First-principles data

Calculations on AlBN2 [No. 156] with PBEsol yield a theoretical band gap of 1.6 eV.